Computed values

zinc blende aluminium arsenide (F-43m), lithium-on-aluminum substitution (Li_Al), μ_i = μ_i(pure element) for every species; HSE06 (remark: not checked against measurements); formation energy (E_F = E_g/2): 1.61 eV; most stable charge state with the Fermi level at midgap: -2 e; defect formation energy ΔH_D,q (q = -1, E_F = E_V): 3.00 eV; defect formation energy ΔH_D,q (q = -2, E_F = E_V): 3.70 eV
Bi adatom on a free-standing 1T-SnS₂ monolayer with a nearest-neighbour S divacancy across the layer, one vacancy in the top and one in the bottom face, at the lowest-energy site; r2SCAN+rVV10; total spin moment M_tot: 1 μ_B
α-quartz silicon(IV) oxide (P3₂21), boron interstitial (Bᵢ), charge +2, spin 1/2, about C1 symmetry, nucleus: Si with 4 O at 1.56 to 1.71 Å and 1 B at 2.33 Å, 2.33 Å from the atom with the most spin; HSE06 (remark: this charge is never the stable one; the isotropic part lacks core polarization); weakest principal silicon-29 hyperfine coupling: -9.17 MHz; ²⁹Si A-tensor principal component of second-largest magnitude: -9.57 MHz; ²⁹Si principal hyperfine coupling constant of largest magnitude: -11.0 MHz
GaN (wurtzite), (0001)-oriented film, -3% biaxial strain; r2SCAN+rVV10; average Born dynamical charge of Ga transverse to the c axis: 2.59 e; average Born effective charge of Ga, ∥ c: 2.76 e; average Born dynamical charge of N transverse to the c axis: -2.59 e; average Born effective charge of N, ∥ c: -2.76 e
an adlayer of atomic Cl on Hf/N-terminated HfN(100), 1.03 nm² cell; harmonic free energies on rev-vdW-DF2 (remark: not checked against measurements; rough, and ignores reactions); equilibrium areal density of the adsorbate at 200 °C and a Cl₂ pressure of 10 Pa: 9.7 per nm²; equilibrium areal density of the adsorbate at 300 °C and a Cl₂ pressure of 10 Pa: 9.7 per nm²; equilibrium areal density of the adsorbate at 400 °C and a Cl₂ pressure of 10 Pa: 8.8 per nm²
the gas-phase reaction MoCl5(SMe2) → MoCl5 + Me2S; a collision-limit estimate on PBE0-D3(BJ) (remark: not checked against measurements); log10 k_∞ (s⁻¹), upper bound, 200 °C: 8.8; log10 k_∞ (s⁻¹), upper bound, 300 °C: 10.4; log10 k_∞ (s⁻¹), upper bound, 400 °C: 11.6
post-reaction complex of the abstraction MoO₂F₂ + SiH₃ → MoO₂F + SiH₃F in the gas phase, total electron spin 1/2; ωB97X-D3(BJ); S − S(separated reactants) at 298 K and 1 bar: -135.5 J/(mol K); overall charge on the first reactant's atoms by Hirshfeld (stockholder) partitioning: -0.28 e; total spin population on the atoms of the first reactant: 0.99
neutral Y atom interacting with a neutral Zr atom in vacuum, lowest-lying state found, classical elastic scattering, repulsive part of the interaction, Y initially at rest, vs. Zr lab kinetic energy; scalar-relativistic r2SCAN (remark: not checked against measurements); nuclear stopping cross section per target atom at a projectile energy of 203 eV: 495 eV Å²; nuclear stopping cross section per target atom at a projectile energy of 608 eV: 942 eV Å²; nuclear stopping cross section per target atom at a projectile energy of 2026 eV: 1680 eV Å²; nuclear stopping cross section per target atom at a projectile energy of 6078 eV: 2610 eV Å²
F at the Σ5 (210)[001] symmetric tilt grain boundary in fcc Ir, replacing Ir, 3.03 solute atoms per nm²; r2SCAN + Landauer transport (remark: this method missed its lab check on pure metals' clean boundaries; the solute changed the boundary's structure; may not be converged); ΔRA relative to the clean boundary: 0.329 fΩ m²; areal resistance: 0.787 fΩ m²; electron reflection coefficient R (mean): 61.7 %; Landauer conductance per unit area: 0.7842 ×10¹⁵ S/m²
the second transition state in the aqueous cleavage of the Ge-Si bond of Ge(SiH3)3-SiH3 (a cluster model of SiGe) by F⁻, 3 further explicit waters, etchant at 1 mol/L, direct path with no adduct; at this point: Ge-O forms and H transfer; ωB97M-V/SMD//B3LYP-D4; IAO net charge q(Ge) of the central atom: 0.33 e; q_IAO(leaving Si): -0.05 e; Wiberg index for the partially formed Ge-O bond: 0.29
gas-phase electron-impact dissociative ionization e + TeH(CF₃) → Te(CF₃)⁺ + H + 2e; CCSD(T)//ωB97X-D3(BJ) (remark: not checked against measurements); 0 K thermochemical limit for the reaction: 11.96 eV
amorphous phase of In-Ga-Zn-O with 5:1:6 cation stoichiometry, O atom (neighbours Zn at 1.91 Å (which has 4 O), Zn at 1.95 Å (4 O), Zn at 1.96 Å (5 O), Zn at 2.34 Å (5 O)), quenched sample no. 1, free of defects, convolved with a 1 eV broadening function, energies calibrated on the observed peak of ZnO; r2SCAN with a full core hole (remark: such values missed their lab check; a learned potential made the glass); E_onset (O K-edge, σ = 0.25 Mb): 531.69 eV; O K-edge absorption centroid position in the 528–548 eV window: 538.59 eV; location of the 1st of 2 maxima in the O K-edge absorption cross-section: 534.4 eV; E_peak (O K-edge XAS, 2nd of 2 peaks): 544.0 eV
(2×1) structure of the clean Si₀.₇₅Ge₀.₂₅(001) surface, reaction Si2H6(g) → Si2H5* + H* (dissociative adsorption) at the two atoms of one dimer (bare Si and bare Si), surface cell area 2.41 nm²; transition-state theory on HSE06-D3(BJ)//r2SCAN+rVV10 (remark: r2SCAN+rVV10 missed its lab check on barriers; one random arrangement of the alloy); common logarithm of the rate constant in s⁻¹ for the adsorbed reactant to cross the barrier at 1000 °C: 10.6
gas-phase electron-impact dissociative ionization e + SOCl₂ → SOCl⁺ + Cl + 2e; ωB97M-V//ωB97X-D3(BJ) (remark: not checked against measurements); 0 K thermochemical limit for the reaction: 11.67 eV
surface reaction SiH₃OC(CH₃)(CHC(CH₃)(O))_ads → acac_ads + SiH₃_ads on Cu(111), acac: acetylacetonate; optB88-vdW//rev-vdW-DF2 (remark: not checked against measurements; a lower, chelated state may have been missed); reaction energy relative to isolated adsorbed species, without coadsorbate interactions: 0.00 eV
S-for-Al substitution at the CSL interface of Al₃Sc(111) and WC-type TaN(0001) (N-terminated), A = 0.87 nm² per solute, coincidence lattice of 1:4 surface meshes, azimuthal rotation 0°, TaN strained by -1.6% and -1.6%; r2SCAN (remark: this method missed its lab check; an idealized interface, with no sites tried inside the TaN; the fracture surfaces are metastable; the conductor would break within itself first); Rice-Wang ΔW_sep per solute, solute retained on the cleaved Al₃Sc surface (< 0 embrittling): -1.25 eV; change in work of separation per unit area, solute on the Al₃Sc fracture surface: -0.23 J m-2
sinoite (disilicon dinitride oxide), nitrogen–vacancy defect pair (N_O–V_O), charge 0, spin 1/2, about Cs symmetry, nucleus: N with 3 Si at 1.72 to 1.75 Å, 2.62 Å from the atom with the most spin, mean of 2 alike; HSE06; p contribution to the site's PAW-sphere spin magnetisation: 0.040 electrons
Si(111) slab with every first-layer Si terminated by a single OH, Cl atom (in ClMoO2; bonded to Mo) of the adsorbed product of the step O-H* + MoO2Cl2 → O-MoO2Cl* + HCl, coverage = 0.87/nm2; r2SCAN+rVV10 (remark: an idealized termination; the product may have lower forms); interatomic distance between bonded Cl and Mo atoms: 2.25 angstrom; height above the topmost non-hydrogen atom of the adsorbate-free surface: 3.2 angstrom
pristine m-ZrO₂(-111), ordered monolayer of the thiol C2H6S (R-SH → RS* + H*, R = ethyl, H* on a surface anion), grafting density 4.51 molecules/nm², 2 per simulation cell; rev-vdW-DF2 (remark: not checked against measurements; protons moved, so the layer isn't quite the equation's product); average reaction energy per adsorbate (uncoated surface and gas as reference, negative = favourable): -1.21 eV; grafting energy per unit area from the vapour onto the ungrafted surface (negative = favourable): -5.4 eV/nm²
Si vacancy near the interface of SiO2 on 4H-SiC(11-20), 4-fold C-coordinated site in 4H-SiC, 5.3 Å away from interface 2; HSE06 (remark: one site in one model; the defect moves or rebonds away from this site; this method missed its lab check); C-13 isotropic hyperfine constant (A_iso) on the maximum-spin atom, charge state 0: 62.1 MHz
the gas-phase reaction BH2N(CH3)2 → BN(CH3)2 + H2; CCSD(T)//PBE0-D3(BJ) (remark: the same calculation in ωB97M-V missed its lab check on main-group barriers); activation enthalpy at 298 K (one step): 377.9 kJ mol⁻¹
Si substituting for Ni at the coincidence interface of NiAl(110) with O-terminated α-quartz SiO2(0001), substituting for Ni 0.8 Å from the interface plane, one solute atom per 1.74 nm², matched at 15:8 surface cells, rotated by 30°, SiO2 strained by 2.9% and 0.8%; r2SCAN (remark: not checked against measurements; an idealized interface, with no sites tried inside the SiO2; the partner has distorted); segregation energy E_seg (zero: solute substituting in bulk NiAl, negative: bound): -1.94 eV
pristine CoSi₂(111) terminated by a complete Si–Co–Si triple layer, N atom (in C3H10AlN; bonded to 3 C and Al) of reacted AlH3(NMe3) (split into C3H11AlN (on Co and Si) and H (on Co)), coverage = 0.91/nm2; r2SCAN+rVV10 (remark: other products may be lower); interatomic distance between bonded N and C atoms: 1.48 angstrom; interatomic distance between bonded N and Al atoms: 2.04 angstrom; height above the topmost non-hydrogen atom of the adsorbate-free surface: 3.3 angstrom
elementary step SiCl₃CH₂CHCH₂* → SiCl₂CH₂CHCH₂* + Cl* at the Co/Si-terminated (100) surface of CoSi; harmonic transition-state theory on rev-vdW-DF2 (remark: this method missed its lab check on barriers; an adsorbed state has a lower form, perhaps behind a barrier; DFT didn't follow the whole path); log10(k_f/s⁻¹) at 200 °C: 9.6; log10(k_f/s⁻¹) at 300 °C: 10.0; log10(k_f/s⁻¹) at 400 °C: 10.3
Si₃N₄/GaN system (polar GaN orientations), N atom (bonded to 2 Si at 1.69 Å with an angle of 131°; 4.8 Å from the defect's centre; 1.6 Å into the amorphous Si3N4 from the interface at the N face (000-1) of GaN) at an N vacancy (charge -1; 5.5 Å into the amorphous Si3N4 from the interface at the Ga face (0001) of GaN) in a stack; HSE06 ΔSCF (remark: atoms' shifts narrowly missed their lab check; one small model of the interface; includes a wider rearrangement of the stack; atoms move off their sites; a bond of the stack has broken); N 1s core-level shift (CLS) referenced to the same atom in the defect-free cell: -0.15 eV
aluminium (Al) (Fm-3m), brittle cleavage along a (111) sheet of Sc solutes occupying Al lattice sites, 3.63 Sc atoms/nm² (1 per 4 primitive in-plane cells), charge-neutral supercell, cleavage plane between atomic layers 2.30 Å apart, Sc in the crystal prior to cleavage; r2SCAN; Bader charge on Sc: 1.22 e; closest Sc-Al contact: 2.82 angstrom; expansion perpendicular to the sheet: 0.16 angstrom
amorphous Al2O3 on amorphous InGaZnO4, Ga atom (bonded to 4 O at 1.83 to 1.89 Å; 2.6 Å from the defect's centre; 0.8 Å into the amorphous InGaZnO4 from the interface) at an O vacancy with added 2 H (charge +4; 1.8 Å into the amorphous InGaZnO4 from the interface) in a stack; HSE06 ΔSCF (remark: atoms' shifts narrowly missed their lab check; one small model of the interface; includes a wider rearrangement of the stack; atoms move off their sites; the passivant doesn't stay bonded at the defect; the defect has rebonded away from its first site); Ga 2p core-level shift (CLS) referenced to the same atom in the defect-free cell: 1.27 eV
Si–N bond cleavage in Si(OH)₃-NHBH₂ (a cluster model of SiBN) by F⁻ in aqueous solution, associative pathway, 3 additional explicit waters, etchant concentration 1 mol/L; B3LYP-D4/C-PCM (remark: this method missed its lab check; ωB97M-V's Si-N barriers are far below those from measured etch rates); free energy rise between the two structures that determine the ωB97M-V barrier (25 °C): 109.5 kJ mol⁻¹
Li(O₂CH)(g) dissociating to Li(g) and O₂CH(g); r2SCAN-D4//ωB97X-D3(BJ) (remark: not checked against measurements); energy required to break the bond at T = 0 K: 4.96 eV
adsorbed Ir(CO)₃ on the Si-terminated (011) facet of IrSi (axes chosen so that b < a < c); rev-vdW-DF2; d_min(Ir–Si), adsorbate Ir to surface Si: 2.42 angstrom; shortest bond from adsorbate Ir to surface Ir: 2.77 angstrom; d_min(C–Ir), adsorbate C to surface Ir: 1.97 angstrom; d_min(O–Si), adsorbate O to surface Si: 1.94 angstrom; r_max(Ir–C), adsorbate-internal bonds: 2.09 angstrom; r_max(C–O), adsorbate-internal bonds: 1.27 angstrom
abstraction reaction SiCl₄ + H → SiCl₃ + HCl in the gas phase; transition-state theory with Eckart tunneling on PBE0-D3(BJ)//ωB97X-D3(BJ); log10 of the high-pressure-limit rate constant (cm³ molecule⁻¹ s⁻¹) at 100 °C: -18.9; log10 of the high-pressure-limit rate constant (cm³ molecule⁻¹ s⁻¹) at 200 °C: -17.0; log10 of the high-pressure-limit rate constant (cm³ molecule⁻¹ s⁻¹) at 300 °C: -15.8; log10 of the high-pressure-limit rate constant (cm³ molecule⁻¹ s⁻¹) at 400 °C: -14.9
aniline adsorbed on hydroxylated wurtzite ZnO(0001), with 5.6 bridging OH per nm², molecular adsorption, coverage 0.92 nm⁻²; r2SCAN+rVV10 (remark: the slab has an unscreened polarization field; a bond of the surface opens); d_min(N_ads-Zn_surf): 2.17 angstrom; min. d(H···O), H-bond with the adsorbed molecule's N-H as the donor: 1.93 angstrom; largest N-H bond length change upon adsorption: 0.023 angstrom